Calculated properties

Crystal  Symmetry  Case  Method  Remark  IP [eV]
NaNdSe2  R-3m  (0001) surface, ending in half a plane of Na over Se, from the bulk band edges  HSE06  4f levels left out  3.99
KH  Fm-3m, cubic  (100) surface plane, KH termination above KH, from the bulk band edges  r²SCAN  -  4.10
anorpiment (As2S3)  P-1  (011) surface, ending in S over S, As, As and S, from the bulk band edges  r2SCAN+rVV10  -  6.13
BiMnS2Cl  Pnma, orthorhombic  (101) surface plane, Cl termination above S, from the bulk band edges  r²SCAN  -  5.91